| Compound | Symmetry | Theory | μ_Nb [Bohr magnetons] | μ_V [Bohr magnetons] | μ_B [Bohr magnetons] |
|---|---|---|---|---|---|
| tetragonal Mn$_5$VNb$_2$B$_2$ | P4/mbm | r2SCAN | -0.45 | -1.46 | -0.16 |